First-principles data

DFT-r2SCAN predicts that AgTiB [R-3m] has a N(EF) of 0.45 per eV per atom. r²SCAN+rVV10 predicts that AuSnS2 [R-3m] has a N(EF) of 0.43 per eV per atom. DFT-r2SCAN predicts that Bi3Ni2 [R-3c] has a N(EF) of 0.55 per eV per atom. DFT-r2SCAN gives SrLa2Zn9 [R-3m] a N(EF) of 0.52 per eV per atom. DFT-r2SCAN gives AlGaCa3 [Cmcm] a N(EF) of 0.44 per eV per atom. DFT-r2SCAN predicts that Pt8Ca3Sb [R3m] has a N(EF) of 0.52 per eV per atom. DFT-r2SCAN gives ScLa6Ge2S14 [P3] a N(EF) of 0.19 per eV per atom. DFT-r2SCAN predicts that CoMnTi2 [P4/mmm] has a N(EF) of 0.29 per eV per atom. DFT-r2SCAN gives Al9Pd3Ca2 [Cmcm] a N(EF) of 0.17 per eV per atom. DFT-r2SCAN predicts that Hg3Li5 [Cmmm] has a N(EF) of 0.34 per eV per atom. DFT-r2SCAN gives Eu2Mg17 [P63/mmc] a N(EF) of 0.46 per eV per atom. DFT-r2SCAN predicts that ScTi4S8 [R-3m] has a N(EF) of 0.49 per eV per atom.